At the r²SCAN+rVV10 level, the (0001) surface of Na4Sn3GeP4 [R3m] (remark: may be polar) shows a surface energy of 0.75 J/m².